Simulation summary

surface-bound F atom on a slab of NiSi(010) with Ni and Si in the top layer, axes b < a < c, the most weakly bound atom of an adsorbed layer of 5.2 F atoms/nm² (3 per cell), with the others left on the surface, most stable site
functional: rev-vdW-DF2
height of F above the clean surface's top atoms: 1.54 Å
distance from F to the nearest Si: 1.63 Å
distance from F to the nearest other F of the layer: 2.82 Å
Bader charge of F: -0.84 e